DFT results

compound & space group & method & bulk modulus B0 [GPa] \\
\hline
Ba2Sr2NiFeMo2O12 & R-3m, #166 & DFT (r2SCAN) & 157 \\
LiBaCuS2 & Fddd, #70 & DFT (r2SCAN) & 59 \\
KPdSe & P2_1/c, #14 & DFT (r2SCAN) & 26 \\
TiNi2Hg & Pmma, #51 & DFT (r2SCAN) & 152 \\
Li3BiO4 & P4_2/mnm, #136 & r2SCAN+rVV10 & 95 \\
Nd5CdTe4 & I4/m, #87 & r2SCAN+rVV10 & 61 \\
TaOBr3 & C2/m & r2SCAN+rVV10 & 26 \\
Mg3Nb2O8 & Cmce & DFT (r2SCAN) & 110 \\